non-crystalline Al₂O₃ with 7.2 surface OH groups per square nanometer, reaction Mo(CO)6 → Mo(CO)5* + CO at a full inhibitor layer of ethanethiol (bound by EtSH + OH* → C2H5S* + H2O; 4.5 per nm²), 1.11 nm² cell, gas at 10 Pa
functional: transition-state theory on rev-vdW-DF2//r2SCAN+rVV10
remark: not checked against measurements; from a constrained structure, not a true saddle; one patch of a glass that a learned potential made; the slab has a lower form; with estimated vibrations
log10(net TOF / s⁻¹) at 150 °C, without competing reactions: -30.3
log10(net TOF / s⁻¹) at 250 °C, without competing reactions: -24.4
log10(net TOF / s⁻¹) at 350 °C, without competing reactions: -20.4

amorphous HfO2 with 6.7 OH per nm², reaction Hf(NEtMe)4 → HfC12H32N4(H)* (in which the surface's O-H bond parts, with what it took from the surface in brackets; Hf(NEtMe)4 = tetrakis(ethylmethylamido)hafnium) at a full inhibitor layer of trimethoxy(propyl)silane (bound by Si(nPr)(OMe)3 + H* → SiC5H13O2* + CH4O; 2.5 per nm²), less one molecule per cell,, 1.19 nm² cell, gas at 10 Pa
functional: transition-state theory on optB88-vdW//r2SCAN+rVV10
remark: not checked against measurements; crowded by its periodic images; one patch of a glass that a learned potential made; the product can fall back, so it assumes a further step that takes 1 s; with estimated vibrations
log10(net TOF / s⁻¹) at 150 °C, without competing reactions: -7.3
log10(net TOF / s⁻¹) at 250 °C, without competing reactions: -9.8
log10(net TOF / s⁻¹) at 350 °C, without competing reactions: -11.5